First-principles data

The (001) surface of tetragonal strontium hafnium oxide [I4/mcm, tetragonal] was studied in r2SCAN+rVV10, where its surface energy equals 1.53 J/m2.
Within r2SCAN meta-GGA, the (101) surface of tetragonal BeCoTa₄ [P4/mcc, tetragonal] (nonmagnetic calculation) is found to have a surface energy of 2.98 J/m2.
Within r2SCAN meta-GGA, the (001) surface of orthorhombic Pb₂CaO₃ [Pnma, orthorhombic] is found to have a surface energy of 0.32 J/m2.
The (001) surface of ScSnO [P4/nmm] was studied in r2SCAN meta-GGA, where its surface energy equals 1.00 J/m2.
The (10-11) surface of C6O3N6 [P63/m] was studied in r2SCAN+rVV10, where its surface energy equals 0.10 J/m2.
Within r2SCAN+rVV10, the (102) surface of Sr3NiZn2 [Pnma] is found to have a surface energy of 0.61 J/m2.
The (100) surface of orthorhombic TiGdO₃ was studied in r2SCAN meta-GGA, where its surface energy equals 1.33 J/m2.
The (041) surface of orthorhombic Sc₃Te [Cmcm, orthorhombic] was studied in r2SCAN meta-GGA, where its surface energy equals 1.01 J/m2.
The (310) surface of Nd5Bi4Te [I4/m] was studied in r2SCAN+rVV10, where its surface energy equals 0.65 J/m2.
The (100) surface of TaNb2Ru3 [Pmma] was studied in r2SCAN meta-GGA, where its surface energy equals 2.22 J/m2.
The (011̄5) surface of rhombohedral Al₂CoFe₄ [R3̄m, rhombohedral] was studied in r2SCAN meta-GGA, where its surface energy equals 2.23 J/m2.
The (001) surface of tetragonal Ta₅C₄ [I4/m, tetragonal] was studied in r2SCAN meta-GGA, where its surface energy equals 1.95 J/m2.